DFT results

We ran r2SCAN on DB_In (back bonds to 2 As + 1 O) near the HfO2/InAs interface on the In-terminated (001) face of InAs (0.3 Å into the InAs from interface 1, the upper cation-terminated (001) face of InAs against HfO2, total charge 0, reaction: In• + HCl → In-Cl + H) (remark: one path at one site in one model; the released atom ends up bonded, not free; not checked against measurements) and found that its transition-state energy, E_TS, with the bare neutral dangling bond and HCl in the gas phase as the energy zero is 0.76 eV.